formula  symmetry  functional  remark  result  measured
hexagonal Lu2MgB6  P6/mmm, no. 191  PET-MAD-S 1.6 (machine-learned potential)  -  c44 128.7 GPa; highest phonon frequency at q = 0 for the cell used in the calculation 650.1 cm-1; Hill-averaged Poisson ratio 0.140; longitudinal acoustic velocity (polycrystalline average) 6.454 km/s; speed of sound (shear waves, polycrystal) 4.176 km/s; Debye temperature (elastic) 620.8 K  -
tetragonal InIrO4  I4_1md, no. 109  MACE-MPA-0 (machine-learned potential)  -  c44 65.92 GPa; Hill-averaged Poisson ratio 0.358; longitudinal acoustic velocity (polycrystalline average) 5.528 km/s; speed of sound (shear waves, polycrystal) 2.602 km/s; Debye temperature (elastic) 378.4 K  -
rhombohedral Zn2CdMg2Se5  R3m, no. 160  SevenNet-0 (machine-learned potential)  -  c44 12.39 GPa; Hill-averaged Poisson ratio 0.351; longitudinal acoustic velocity (polycrystalline average) 4.002 km/s; speed of sound (shear waves, polycrystal) 1.918 km/s; Debye temperature (elastic) 216.3 K  -
ilmenite-type cadmium metastannate  -  SevenNet-0 (machine-learned potential)  -  c44 27.96 GPa; Hill-averaged Poisson ratio 0.365; longitudinal acoustic velocity (polycrystalline average) 5.213 km/s; speed of sound (shear waves, polycrystal) 2.404 km/s; Debye temperature (elastic) 337.8 K  CdSnO3 (perovskite structure, Pnma): longitudinal speed of sound 6.33 km/s (polycrystal), transverse speed of sound 3.38 km/s (polycrystal)
stannite-type silver zinc tin sulfide  -  DFT-r2SCAN  -  c44 22.81 GPa; Hill-averaged Poisson ratio 0.368; longitudinal acoustic velocity (polycrystalline average) 4.237 km/s; speed of sound (shear waves, polycrystal) 1.938 km/s; Debye temperature (elastic) 228.9 K  -
rhombohedral Mn2MgF6  R-3, no. 148  DFT-PBEsol  -  c44 15.89 GPa; largest on-site spin moment 4.279 μ_B; Hill-averaged Poisson ratio 0.188; longitudinal acoustic velocity (polycrystalline average) 3.455 km/s; speed of sound (shear waves, polycrystal) 2.142 km/s; Debye temperature (elastic) 283.5 K  -
hexagonal Al3MnY3Ge2  P-62m, no. 189  DFT-r2SCAN  doubtful  c44 92.03 GPa; highest phonon frequency at q = 0 for the cell used in the calculation 305.2 cm-1; orbital magnetic moment μ_L of the most magnetic species 0.007 μ_B; Hill-averaged Poisson ratio 0.187; longitudinal acoustic velocity (polycrystalline average) 5.815 km/s; speed of sound (shear waves, polycrystal) 3.609 km/s  -
hexagonal Al3PtTi2  P6_3/mmc, no. 194  MACE-MPA-0 (machine-learned potential)  -  c44 66.97 GPa; Hill-averaged Poisson ratio 0.269; longitudinal acoustic velocity (polycrystalline average) 5.739 km/s; speed of sound (shear waves, polycrystal) 3.226 km/s; Debye temperature (elastic) 425.0 K  -
tetragonal Au6PdMg  I4/mmm, no. 139  PET-OMAD-S (machine-learned potential)  -  c44 39.45 GPa; Hill-averaged Poisson ratio 0.394; longitudinal acoustic velocity (polycrystalline average) 3.441 km/s; speed of sound (shear waves, polycrystal) 1.442 km/s; Debye temperature (elastic) 190.7 K  -
Zn2SnS4  P-42m  PET-MAD-S 1.6 (machine-learned potential)  -  c44 41.90 GPa; highest phonon frequency at q = 0 for the cell used in the calculation 337.5 cm-1; Hill-averaged Poisson ratio 0.268; longitudinal acoustic velocity (polycrystalline average) 4.621 km/s; speed of sound (shear waves, polycrystal) 2.602 km/s; Debye temperature (elastic) 305.9 K  -
Zn4Ge4Te3Se  P3m1  MACE-MPA-0 (machine-learned potential)  -  c44 21.23 GPa; highest phonon frequency at q = 0 for the cell used in the calculation 155.9 cm-1; Hill-averaged Poisson ratio 0.293; longitudinal acoustic velocity (polycrystalline average) 3.052 km/s; speed of sound (shear waves, polycrystal) 1.651 km/s; Debye temperature (elastic) 192.8 K  -
tetragonal RuCaB  P4/nmm, no. 129  PET-MAD-S 1.6 (machine-learned potential)  -  c44 22.99 GPa; Hill-averaged Poisson ratio 0.182  -